Q: What does r2SCAN, with half a hole give for sinoite (N2OSi2) (element: Si, hole: half)?
A: The first-inflection energy of the Si 1s absorption edge with half a core electron removed is 1845.7 eV, the energy of the first Si K-edge XANES peak in the half-core-hole approximation is 1846.3 eV, the photoabsorption cross section σ at the first maximum of the silicon K edge in the half-core-hole approximation is 0.431 Mb and the E_peak of the most intense Si K-edge NEXAFS feature (0.5 core hole) is 1846.3 eV.